Relaxed structures from a DFT study of interstitial H near the interface of Al2O3 on 4H-SiC(0001)

They can include metastable forms and reference structures, such as a clean host or a free molecule. Learned potentials proposed many of the starting structures, and made any amorphous part.

A periodic cell (Al50C75H5O81Si75, charge +1), relaxed in r2SCAN:
286
Lattice="11.0974 0 0 -0.4268 11.0892 0 0.2194 0.2714 24.2736" pbc="T T T"
C 8.17 0.794 0.13
C 10.313 3.068 0.224
C 7.298 3.743 0.211
C 4.269 4.427 0.172
C 6.46 6.665 0.206
C 0.433 8.198 0.201
C 5.58 9.636 0.213
C 0.051 0.08 0.297
C 5.165 1.509 0.318
C 3.456 7.503 0.258
C 8.672 8.907 0.267
C 2.582 10.459 0.28
C 2.2 2.32 0.381
C 1.281 5.224 0.364
C 9.447 5.973 0.421
Si 6.481 0.275 0.829
Si 8.596 2.517 0.802
Si 4.729 6.172 0.782
Si 1.706 7.006 0.838
Si 6.889 8.402 0.802
Si 0.447 1.829 0.892
Si 5.595 3.262 0.85
Si 7.721 5.444 0.902
Si 3.913 9.2 0.918
Si 0.866 9.888 0.887
Si 8.995 10.678 0.864
Si 3.481 1.06 0.985
Si 2.623 4.042 1.003
Si 9.91 7.689 0.993
Si 10.695 4.733 1.051
C 6.464 0.293 2.735
C 8.591 2.518 2.728
C 4.734 6.214 2.708
C 6.901 8.431 2.714
C 3.466 1.048 2.826
C 0.483 1.796 2.781
C 5.595 3.262 2.751
C 2.611 4.016 2.845
C 7.723 5.469 2.783
C 1.756 6.961 2.753
C 9.879 7.699 2.841
C 3.885 9.195 2.78
C 0.91 9.916 2.775
C 9.017 10.661 2.757
C 10.712 4.735 2.878
Si 1.749 0.55 3.423
Si 9.862 1.298 3.401
Si 6.886 2.025 3.376
Si 3.906 2.781 3.439
Si 8.991 4.231 3.434
Si 6.013 4.987 3.395
Si 3.042 5.75 3.416
Si 8.157 7.198 3.412
Si 5.181 7.938 3.366
Si 2.181 8.682 3.414
Si 10.295 9.434 3.423
Si 7.312 10.156 3.386
Si 4.337 10.904 3.421
Si 0.903 3.504 3.464
Si 0.062 6.472 3.456
C 1.756 0.549 5.308
C 9.865 1.296 5.297
C 6.879 2.026 5.28
C 3.898 2.772 5.318
C 0.908 3.504 5.336
C 9.003 4.242 5.318
C 6.018 4.991 5.29
C 3.042 5.737 5.307
C 0.058 6.467 5.331
C 8.156 7.205 5.301
C 5.175 7.942 5.272
C 2.186 8.68 5.304
C 10.296 9.433 5.306
C 7.307 10.156 5.282
C 4.323 10.9 5.303
Si 6.457 0.299 5.921
Si 3.466 1.042 5.932
Si 0.477 1.778 5.942
Si 8.577 2.518 5.934
Si 5.609 3.265 5.927
Si 2.618 4.007 5.942
Si 10.717 4.738 5.949
Si 7.726 5.482 5.931
Si 4.749 6.224 5.93
Si 1.763 6.959 5.95
Si 9.866 7.705 5.932
Si 6.876 8.436 5.926
Si 3.896 9.173 5.928
Si 0.907 9.912 5.937
Si 9.01 10.659 5.926
C 6.447 0.296 7.805
C 3.466 1.043 7.813
C 0.481 1.776 7.824
C 8.574 2.519 7.82
C 5.612 3.269 7.812
C 2.618 4.002 7.825
C 10.718 4.736 7.829
C 7.736 5.487 7.811
C 4.75 6.224 7.818
C 1.761 6.95 7.832
C 9.866 7.706 7.808
C 6.872 8.435 7.813
C 3.891 9.174 7.822
C 0.91 9.904 7.819
C 9.008 10.659 7.809
Si 8.142 0.789 8.446
Si 5.178 1.54 8.432
Si 10.285 3.002 8.444
Si 4.329 4.496 8.447
Si 8.578 8.931 8.446
Si 10.724 11.132 8.442
Si 2.193 2.275 8.452
Si 7.314 3.777 8.462
Si 1.331 5.224 8.463
Si 9.44 5.986 8.451
Si 6.46 6.709 8.464
Si 3.467 7.45 8.462
Si 0.475 8.177 8.457
Si 5.598 9.662 8.467
Si 2.612 10.412 8.458
C 8.12 0.783 10.342
C 5.177 1.552 10.304
C 10.273 2.988 10.326
C 4.329 4.489 10.342
C 9.457 6.001 10.324
C 8.573 8.938 10.324
C 10.728 11.118 10.325
C 2.199 2.28 10.362
C 7.323 3.797 10.377
C 1.33 5.205 10.367
C 6.467 6.703 10.353
C 3.457 7.444 10.361
C 0.483 8.164 10.352
C 5.586 9.656 10.376
C 2.61 10.424 10.365
Si 0.476 1.762 10.911
Si 8.556 2.504 10.904
Si 5.623 3.268 10.928
Si 8.998 10.656 10.915
Si 6.406 0.297 10.987
Si 3.488 1.067 10.964
Si 2.625 4.003 10.951
Si 10.693 4.728 10.951
Si 7.787 5.54 11.043
Si 4.763 6.219 10.957
Si 1.751 6.919 10.969
Si 9.858 7.722 10.967
Si 6.874 8.423 11.008
Si 3.877 9.165 10.967
Si 0.906 9.884 10.959
H 0.507 1.713 12.387
H 4.727 6.19 12.45
O 10.59 4.671 12.536
O 6.184 0.357 12.622
O 3.631 1.157 12.645
O 8.434 2.447 12.569
O 5.611 3.199 12.601
O 2.772 4.016 12.634
O 1.829 6.869 12.636
O 9.747 7.897 12.623
O 6.911 8.287 12.608
O 3.749 9.258 12.623
O 0.883 9.688 12.607
O 9.075 10.736 12.551
O 8.01 5.695 12.68
Al 4.247 10.836 13.476
Al 4.019 2.913 13.56
Al 8.117 7.428 13.56
Al 9.349 4.115 13.654
Al 2.004 8.487 13.672
Al 10.165 9.443 13.688
Al 9.566 1.054 13.755
Al 6.903 2.358 13.752
Al 2.547 5.43 13.921
O 10.323 2.631 14.139
O 10.48 11.128 14.421
O 7.963 1.029 14.614
O 5.138 1.958 14.643
O 7.733 3.767 14.602
O 8.699 8.917 14.622
O 2.708 10.148 14.612
O 3.932 4.405 14.729
O 2.868 7.091 14.729
O 0.467 8.756 14.78
O 2.035 1.686 14.901
Al 1.092 11.064 14.875
O 1.266 4.558 14.966
Al 0.705 2.808 15.054
O 9.756 5.241 15.051
O 5.143 10.475 15.144
O 7.617 6.828 15.248
Al 7.942 5.14 15.721
Al 6.685 11.178 15.78
Al 0.133 5.497 15.972
Al 3.809 9.62 16.057
Al 4.734 1.371 16.244
Al 8.148 8.384 16.214
Al 4.436 4.397 16.411
Al 2.831 7.163 16.481
O 10.948 2.386 16.633
O 0.97 6.888 16.644
Al 0.37 8.619 16.598
O 0.581 10.669 16.627
O 6.222 4.393 16.77
O 4.531 8.007 16.795
O 6.393 1.374 16.901
O 2.312 8.88 16.871
O 7.356 10.005 16.908
O 4.048 2.776 17.131
O 3.476 11.114 17.052
O 9.697 8.449 17.163
O 8.876 5.055 17.32
O 3.256 5.544 17.276
Al 0.22 0.939 17.56
O 0.331 4.704 17.639
Al 6.843 2.945 17.675
Al 10.027 3.561 17.741
O 7.294 7.444 17.727
Al 1.912 10.443 17.869
O 8.518 2.616 18.091
Al 5.623 7.768 18.149
Al 8.663 6.48 18.345
O 1.832 1.104 18.381
Al 1.867 5.171 18.4
O 9.639 11.2 18.545
Al 3.27 2.118 18.568
O 0.581 9.065 18.632
Al 7.132 10.302 18.688
O 5.558 9.441 18.92
Al 9.9 9.075 18.977
O 10.626 2.594 19.223
O 2.373 3.563 19.201
Al 9.139 1.456 19.397
O 6.162 3.445 19.356
O 9.825 7.243 19.426
O 2.68 10.014 19.384
O 4.596 1.189 19.469
O 5.367 6.445 19.509
O 7.359 0.794 19.565
Al 4.308 10.477 19.644
O 1.704 6.431 19.694
O 8.182 9.295 19.657
O 8.136 5.521 19.763
Al 1.789 8.405 19.824
Al 6.489 5.09 19.921
Al 1.006 2.829 20.096
Al 5.918 2.032 20.448
O 3.433 8.129 20.558
H 6.28 8.097 20.831
Al 9.424 6.287 20.917
O 1.518 1.365 21.036
Al 4.33 6.78 20.98
O 10.25 9.711 20.967
O 9.614 1.161 21.204
O 0.637 4.165 21.176
Al 1.45 5.789 21.424
Al 8.567 9.223 21.444
O 4.54 10.331 21.416
Al 11.16 0.286 21.496
O 1.413 8.982 21.542
O 4.424 2.537 21.608
O 3.382 5.417 21.595
O 10.993 6.83 21.742
O 8.267 7.417 21.701
O 5.816 7.923 21.674
O 7.2 2.338 21.791
O 6.436 5.161 21.771
O 9.224 4.697 22.021
Al 3.065 9.311 22.017
O 7.281 10.371 21.991
Al 2.98 1.422 22.123
Al 8.271 0.965 22.397
Al 7.645 3.945 22.525
Al 0.006 8.511 22.538
Al 3.924 4.027 22.632
Al 6.93 6.74 22.591
Al 5.743 9.727 22.557
Al 10.821 4.187 22.737
O 2.773 10.929 23.017
O 0.405 0.355 23.145
O 3.745 8.054 23.079
O 9.375 9.146 23.125
O 2.595 2.797 23.175
O 1.217 5.24 23.209
H 5.368 1.769 23.497
H 9.731 6.291 23.608

A periodic cell (Al50C75H5O81Si75, charge -1), relaxed in r2SCAN:
286
Lattice="11.0974 0 0 -0.4268 11.0892 0 0.2194 0.2714 24.2736" pbc="T T T"
C 8.191 0.767 0.131
C 10.34 3.053 0.194
C 7.322 3.713 0.213
C 4.293 4.401 0.151
C 6.505 6.621 0.238
C 0.452 8.176 0.217
C 5.606 9.594 0.246
C 0.083 0.026 0.283
C 5.184 1.476 0.329
C 2.247 2.282 0.335
C 3.446 7.497 0.267
C 8.685 8.869 0.279
C 1.311 5.202 0.382
C 9.473 5.943 0.432
C 2.62 10.424 0.424
Si 4.749 6.154 0.746
Si 6.5 0.237 0.824
Si 0.484 1.799 0.827
Si 8.621 2.492 0.781
Si 5.613 3.235 0.833
Si 6.908 8.359 0.826
Si 7.743 5.411 0.907
Si 1.721 6.985 0.862
Si 0.893 9.853 0.938
Si 9.016 10.645 0.851
Si 3.506 1.038 1.021
Si 2.655 4.006 0.975
Si 10.723 4.702 1.046
Si 9.931 7.663 0.998
Si 3.942 9.166 0.964
C 6.48 0.268 2.743
C 0.505 1.762 2.749
C 8.613 2.491 2.723
C 5.612 3.238 2.75
C 4.745 6.192 2.702
C 6.918 8.4 2.741
C 2.631 3.986 2.834
C 7.745 5.436 2.795
C 1.765 6.935 2.778
C 3.91 9.16 2.826
C 0.918 9.884 2.818
C 9.032 10.63 2.758
C 3.488 1.035 2.861
C 10.73 4.705 2.88
C 9.894 7.67 2.854
Si 1.766 0.527 3.425
Si 9.883 1.27 3.382
Si 6.904 2.001 3.367
Si 3.925 2.761 3.443
Si 0.923 3.471 3.445
Si 9.009 4.201 3.432
Si 6.027 4.964 3.385
Si 3.058 5.722 3.408
Si 8.174 7.167 3.418
Si 5.199 7.906 3.381
Si 2.199 8.654 3.433
Si 10.305 9.405 3.434
Si 7.327 10.13 3.386
Si 4.355 10.879 3.432
Si 0.075 6.443 3.461
C 1.766 0.529 5.315
C 9.88 1.273 5.291
C 6.892 2.005 5.279
C 3.913 2.754 5.326
C 0.922 3.478 5.328
C 9.017 4.217 5.32
C 6.03 4.969 5.289
C 3.054 5.712 5.308
C 0.068 6.441 5.339
C 8.169 7.179 5.309
C 5.189 7.914 5.288
C 2.197 8.656 5.323
C 10.303 9.408 5.319
C 7.319 10.133 5.288
C 4.337 10.879 5.316
Si 6.47 0.279 5.92
Si 3.478 1.023 5.931
Si 0.488 1.756 5.939
Si 8.59 2.495 5.928
Si 5.623 3.245 5.925
Si 2.629 3.985 5.94
Si 10.73 4.712 5.945
Si 7.738 5.457 5.929
Si 4.76 6.199 5.931
Si 9.876 7.679 5.936
Si 6.89 8.411 5.927
Si 3.909 9.149 5.932
Si 0.916 9.89 5.939
Si 9.02 10.638 5.924
Si 1.775 6.934 5.951
C 6.457 0.279 7.803
C 3.473 1.026 7.813
C 0.488 1.758 7.823
C 8.582 2.5 7.819
C 5.621 3.252 7.812
C 2.624 3.983 7.825
C 10.726 4.715 7.829
C 7.744 5.466 7.813
C 4.757 6.202 7.821
C 1.769 6.928 7.833
C 9.873 7.685 7.811
C 6.882 8.415 7.813
C 3.9 9.154 7.824
C 0.917 9.886 7.822
C 9.015 10.642 7.808
Si 8.15 0.773 8.444
Si 5.186 1.523 8.429
Si 10.291 2.984 8.444
Si 4.335 4.476 8.448
Si 8.586 8.915 8.445
Si 10.73 11.115 8.441
Si 2.199 2.258 8.451
Si 7.32 3.758 8.465
Si 1.338 5.205 8.464
Si 9.447 5.967 8.452
Si 6.468 6.689 8.464
Si 3.474 7.429 8.461
Si 0.481 8.157 8.455
Si 5.608 9.645 8.462
Si 2.62 10.394 8.456
C 8.124 0.771 10.335
C 5.181 1.539 10.296
C 10.274 2.974 10.325
C 4.33 4.473 10.342
C 9.459 5.987 10.323
C 0.483 8.146 10.344
C 8.576 8.926 10.32
C 10.73 11.104 10.324
C 2.201 2.267 10.359
C 7.324 3.783 10.382
C 1.332 5.191 10.366
C 6.47 6.687 10.351
C 3.46 7.427 10.356
C 5.594 9.643 10.361
C 2.615 10.408 10.356
Si 0.478 1.75 10.909
Si 8.556 2.49 10.908
Si 5.62 3.252 10.938
Si 0.91 9.866 10.947
Si 8.997 10.645 10.915
Si 6.41 0.283 10.979
Si 3.494 1.052 10.956
Si 2.625 3.991 10.955
Si 10.695 4.715 10.951
Si 7.79 5.527 11.047
Si 4.766 6.204 10.957
Si 1.753 6.908 10.97
Si 9.856 7.711 10.97
Si 6.875 8.411 11.002
Si 3.888 9.15 10.957
H 0.501 1.714 12.384
H 4.732 6.177 12.447
O 10.587 4.662 12.534
O 9.052 10.733 12.547
O 6.185 0.342 12.604
O 3.636 1.145 12.626
O 8.435 2.431 12.568
O 5.592 3.188 12.605
O 2.759 4.014 12.634
O 1.818 6.863 12.63
O 9.726 7.899 12.62
O 6.903 8.276 12.6
O 3.792 9.236 12.599
O 0.878 9.663 12.582
O 8.013 5.693 12.68
Al 4.255 10.809 13.461
Al 3.961 2.878 13.588
Al 8.108 7.446 13.577
Al 9.559 1.071 13.747
Al 9.345 4.143 13.671
Al 1.956 8.485 13.689
Al 10.151 9.452 13.69
Al 6.892 2.373 13.767
Al 2.549 5.438 13.931
O 10.311 2.649 14.158
O 10.526 11.161 14.343
O 2.687 10.193 14.505
O 7.957 1.034 14.61
O 5.139 1.957 14.636
O 7.732 3.788 14.592
O 8.668 8.949 14.626
O 3.924 4.405 14.731
O 2.877 7.09 14.711
O 0.393 8.69 14.733
O 2.073 1.806 14.786
Al 1.136 11.179 14.826
Al 0.704 2.871 15.05
O 1.251 4.607 14.965
O 9.757 5.258 15.056
O 5.174 10.416 15.087
O 7.611 6.844 15.249
Al 7.922 5.157 15.742
Al 6.665 11.186 15.78
Al 0.123 5.533 16.001
Al 3.808 9.65 16.014
Al 8.114 8.422 16.24
Al 4.738 1.46 16.263
Al 4.441 4.441 16.417
Al 2.833 7.211 16.469
O 0.574 10.772 16.547
Al 0.349 8.625 16.553
O 2.234 8.924 16.601
O 11.024 2.441 16.651
O 6.241 4.416 16.738
O 0.973 6.911 16.658
O 6.401 1.418 16.873
O 4.493 8.072 16.863
O 7.335 10.044 16.934
O 3.404 11.195 16.855
O 9.687 8.483 17.145
O 4.039 2.836 17.151
O 8.893 5.114 17.319
O 3.262 5.581 17.259
Al 0.278 0.99 17.593
Al 6.861 2.978 17.687
O 0.355 4.754 17.668
O 7.248 7.488 17.735
Al 1.923 10.45 17.723
Al 10.047 3.615 17.756
O 8.547 2.652 18.043
Al 5.585 7.869 18.27
O 1.9 1.055 18.419
Al 1.909 5.21 18.422
Al 8.617 6.525 18.362
Al 3.313 2.12 18.614
O 0.59 9.122 18.583
O 9.702 11.273 18.563
Al 7.093 10.35 18.737
O 2.913 9.624 18.841
Al 9.925 9.103 18.976
O 5.555 9.532 19.03
O 10.62 2.68 19.239
O 2.374 3.578 19.203
O 4.707 1.166 19.33
O 6.178 3.501 19.337
Al 9.165 1.502 19.395
O 9.83 7.252 19.417
O 7.419 0.87 19.558
O 5.317 6.533 19.578
O 8.224 9.347 19.616
O 8.097 5.541 19.75
O 1.821 6.531 19.688
Al 1.888 8.438 19.748
Al 4.126 10.398 19.794
Al 6.43 5.162 19.958
Al 0.984 2.928 20.139
Al 5.928 2.045 20.391
O 3.586 8.458 20.679
Al 9.413 6.268 20.903
O 10.242 9.721 20.985
O 2.915 10.942 20.994
O 1.348 1.518 21.125
O 0.658 4.31 21.147
O 9.596 1.202 21.222
Al 4.405 7.033 21.152
Al 8.545 9.178 21.408
Al 11.125 0.326 21.496
O 4.441 2.591 21.492
Al 1.499 5.91 21.454
O 1.367 8.772 21.482
H 4.965 10.483 21.547
O 3.42 5.567 21.643
O 8.275 7.388 21.677
O 7.181 2.326 21.799
O 6.449 5.144 21.795
O 10.946 6.779 21.784
O 5.779 7.896 21.931
Al 3.023 1.278 21.985
O 9.218 4.666 21.998
O 7.34 10.341 22.029
Al 2.868 9.465 22.092
Al 8.246 0.948 22.383
Al 7.638 3.934 22.511
Al -0.038 8.502 22.529
Al 3.938 4.037 22.559
Al 6.92 6.763 22.582
Al 5.825 9.576 22.578
Al 10.835 4.26 22.71
O 2.713 2.698 23.144
O 3.551 8.126 23.12
O 9.351 9.044 23.14
O -0.009 11.186 23.137
O 1.264 5.24 23.225
O 2.849 10.899 23.245
H 5.348 1.735 23.509
H 9.736 6.278 23.618

A periodic cell (Al50C75H5O81Si75, charge -1), relaxed in r2SCAN:
286
Lattice="11.0974 0 0 -0.4268 11.0892 0 0.2194 0.2714 24.2736" pbc="T T T"
C 8.181 0.823 0.131
C 10.345 3.144 0.236
C 7.33 3.78 0.209
C 4.3 4.503 0.174
C 6.47 6.715 0.171
C 0.436 8.245 0.196
C 5.588 9.682 0.229
C 0.033 0.18 0.289
C 5.189 1.573 0.341
C 3.457 7.611 0.342
C 8.674 8.963 0.271
C 2.613 10.565 0.334
C 2.236 2.407 0.374
C 1.306 5.305 0.378
C 9.463 6.031 0.419
Si 6.495 0.31 0.816
Si 8.624 2.556 0.783
Si 5.623 3.325 0.845
Si 4.749 6.252 0.764
Si 6.888 8.456 0.786
Si 0.869 9.966 0.829
Si 0.475 1.905 0.889
Si 7.729 5.501 0.864
Si 1.71 7.082 0.855
Si 9.002 10.732 0.882
Si 3.505 1.148 1.013
Si 2.654 4.122 0.991
Si 9.919 7.747 0.982
Si 3.933 9.293 0.963
Si 10.715 4.798 1.051
C 6.477 0.35 2.745
C 8.612 2.567 2.727
C 4.745 6.282 2.712
C 6.912 8.481 2.72
C 0.506 1.864 2.789
C 5.614 3.325 2.758
C 2.629 4.085 2.847
C 7.737 5.524 2.769
C 1.766 7.029 2.773
C 9.889 7.756 2.841
C 3.901 9.276 2.829
C 0.914 9.987 2.752
C 9.023 10.712 2.778
C 3.484 1.126 2.854
C 10.729 4.798 2.885
Si 1.764 0.613 3.417
Si 9.88 1.351 3.395
Si 6.904 2.079 3.368
Si 3.923 2.852 3.444
Si 9.004 4.286 3.419
Si 6.028 5.05 3.385
Si 3.057 5.817 3.414
Si 8.167 7.251 3.402
Si 5.193 8.003 3.37
Si 2.191 8.755 3.41
Si 10.308 9.491 3.413
Si 7.319 10.207 3.386
Si 4.355 10.976 3.437
Si 0.923 3.568 3.461
Si 0.073 6.533 3.456
C 1.769 0.599 5.311
C 9.881 1.346 5.301
C 6.894 2.077 5.282
C 3.912 2.83 5.329
C 0.924 3.557 5.341
C 9.016 4.291 5.314
C 6.032 5.044 5.29
C 3.054 5.791 5.313
C 0.07 6.518 5.337
C 8.169 7.252 5.301
C 5.188 7.993 5.283
C 2.194 8.736 5.311
C 10.311 9.481 5.307
C 7.318 10.204 5.29
C 4.338 10.96 5.322
Si 6.473 0.351 5.921
Si 3.479 1.096 5.932
Si 0.491 1.827 5.938
Si 8.591 2.567 5.927
Si 5.625 3.317 5.924
Si 2.631 4.061 5.944
Si 10.73 4.787 5.943
Si 7.74 5.529 5.926
Si 4.762 6.274 5.928
Si 1.775 7.012 5.948
Si 9.877 7.752 5.928
Si 6.889 8.483 5.923
Si 3.909 9.226 5.926
Si 0.918 9.963 5.936
Si 9.024 10.706 5.92
C 6.464 0.339 7.807
C 3.477 1.085 7.816
C 0.495 1.815 7.824
C 8.587 2.559 7.819
C 5.625 3.311 7.814
C 2.63 4.045 7.832
C 10.73 4.776 7.829
C 7.748 5.526 7.812
C 4.761 6.263 7.82
C 1.772 6.991 7.837
C 9.877 7.745 7.809
C 6.886 8.476 7.813
C 3.905 9.216 7.824
C 0.922 9.946 7.821
C 9.023 10.698 7.81
Si 8.159 0.827 8.442
Si 5.191 1.579 8.429
Si 10.299 3.04 8.439
Si 4.342 4.536 8.45
Si 8.591 8.969 8.444
Si 10.739 11.171 8.444
Si 2.205 2.315 8.45
Si 7.326 3.814 8.462
Si 1.341 5.263 8.467
Si 9.453 6.023 8.451
Si 6.471 6.749 8.459
Si 3.48 7.49 8.462
Si 0.485 8.219 8.456
Si 5.614 9.704 8.463
Si 2.623 10.45 8.456
C 8.14 0.81 10.338
C 5.189 1.58 10.301
C 10.287 3.014 10.318
C 4.342 4.52 10.348
C 9.466 6.026 10.325
C 6.474 6.736 10.343
C 0.49 8.197 10.349
C 8.586 8.964 10.322
C 10.743 11.146 10.333
C 2.212 2.308 10.358
C 7.333 3.821 10.382
C 1.336 5.233 10.376
C 3.469 7.479 10.361
C 5.607 9.695 10.371
C 2.622 10.449 10.359
Si 0.49 1.792 10.911
Si 8.575 2.528 10.901
Si 5.631 3.292 10.937
Si 2.636 4.028 10.95
Si 9.014 10.677 10.916
Si 6.427 0.334 10.98
Si 3.499 1.085 10.952
Si 10.694 4.749 10.959
Si 7.788 5.568 11.036
Si 4.774 6.254 10.958
Si 1.759 6.954 10.965
Si 9.866 7.745 10.966
Si 6.886 8.452 11.007
Si 3.901 9.202 10.963
Si 0.923 9.909 10.973
H 0.524 1.75 12.386
H 4.746 6.224 12.448
O 10.558 4.644 12.541
O 6.227 0.428 12.625
O 3.636 1.152 12.63
O 8.464 2.441 12.562
O 5.612 3.18 12.61
O 2.788 4.004 12.63
O 1.813 6.899 12.618
O 9.749 7.892 12.62
O 6.917 8.312 12.605
O 3.824 9.302 12.607
O 0.917 9.702 12.62
O 9.083 10.723 12.552
O 7.967 5.727 12.663
Al 4.284 10.855 13.502
Al 4.025 2.85 13.557
Al 8.087 7.398 13.568
Al 6.908 2.269 13.715
Al 9.361 4.019 13.676
Al 1.997 8.437 13.691
Al 10.142 9.386 13.719
Al 9.583 0.99 13.787
Al 2.562 5.333 13.96
O 10.345 2.558 14.165
O 10.468 11.053 14.456
O 7.976 0.974 14.61
O 5.103 1.83 14.626
O 7.727 3.7 14.571
O 8.676 8.857 14.634
O 2.732 10.053 14.622
O 3.939 4.296 14.74
O 2.877 6.992 14.706
O 0.471 8.71 14.772
O 2.035 1.573 14.893
Al 1.098 10.944 14.876
O 1.265 4.459 14.954
Al 0.724 2.704 15.096
O 9.744 5.156 15.054
O 5.174 10.408 15.128
O 7.617 6.752 15.237
Al 7.923 5.058 15.723
Al 6.706 11.117 15.784
Al 0.124 5.413 15.955
Al 3.864 9.51 16.054
Al 8.137 8.306 16.248
Al 4.737 1.274 16.263
Al 4.45 4.275 16.426
Al 2.871 7.058 16.466
O 0.978 6.805 16.579
Al 0.36 8.526 16.612
O 0.622 10.547 16.622
O 10.993 2.265 16.668
O 6.231 4.27 16.738
O 4.585 7.899 16.701
O 6.401 1.307 16.887
O 2.351 8.76 16.873
O 7.364 9.944 16.896
O 4.026 2.661 17.147
O 9.703 8.392 17.146
O 3.515 10.99 17.065
O 3.252 5.415 17.223
O 8.835 4.939 17.328
Al 0.271 0.805 17.568
O 0.321 4.597 17.573
Al 6.887 2.86 17.694
O 7.266 7.361 17.708
Al 10.038 3.453 17.772
Al 1.947 10.307 17.881
O 8.557 2.475 18.075
Al 5.57 7.673 18.179
Al 1.87 4.992 18.338
O 1.876 0.928 18.399
Al 8.578 6.351 18.377
O 9.691 11.116 18.533
Al 3.255 2.008 18.611
O 0.605 8.905 18.601
Al 7.086 10.231 18.673
O 5.508 9.406 18.849
Al 9.9 8.956 19.026
H 3.648 7.626 19.135
O 2.34 3.44 19.177
O 10.625 2.575 19.3
O 6.186 3.36 19.337
Al 9.196 1.327 19.431
O 9.782 7.125 19.39
O 2.717 9.776 19.386
O 4.584 1.11 19.52
O 1.662 6.259 19.536
O 5.387 6.311 19.451
Al 1.979 8.088 19.492
O 7.342 0.73 19.552
O 8.142 9.221 19.585
Al 4.292 10.407 19.65
O 8.111 5.407 19.803
Al 6.453 5.004 19.977
Al 0.988 2.842 20.211
Al 5.985 1.967 20.454
Al 4.185 6.935 20.755
Al 9.403 6.268 20.941
O 10.142 9.49 20.906
O 1.595 1.395 21.083
O 9.652 0.901 21.158
O 0.72 4.249 21.203
O 2.556 7.809 21.216
Al 1.564 5.976 21.414
Al 8.416 9.149 21.392
O 4.342 10.122 21.381
O 3.459 5.437 21.5
O 4.51 2.577 21.605
Al -0.177 11.137 21.565
O 11.015 6.916 21.694
O 8.187 7.358 21.706
O 5.519 7.754 21.712
O 7.296 2.277 21.776
O 6.43 5.028 21.805
O 1.098 9.832 21.941
O 9.286 4.698 22.036
O 7.116 10.257 21.99
Al 3.057 1.54 22.141
Al 2.782 9.46 22.146
Al 8.311 0.82 22.379
Al 7.71 3.909 22.517
Al 6.732 6.739 22.485
Al -0.084 8.566 22.494
Al 4.037 4.134 22.579
Al 5.524 9.454 22.559
Al 10.906 4.263 22.742
O 9.326 9.196 23.115
O 2.918 11.15 23.12
O 11.173 0.685 23.169
O 2.664 2.92 23.177
O 1.254 5.368 23.218
O 3.758 8.516 23.285
H 5.377 1.825 23.522
H 9.742 6.345 23.605
